First-principles data

With r2SCAN, we obtain for an In-for-Ga substitution (site 4 of 6) in Ga$_{2}$PSb in P1 (substituted fraction x = 1/12) a calculated maximum gap around the Fermi energy of 0.318 eV and a calculated energy separation between the highest filled and lowest empty states of 0.318 eV.

Calculations on the CdO(001) surface in Pm-3n (slab thickness = 11.4 Å) with HSE06 yield an IP of 5.99 eV.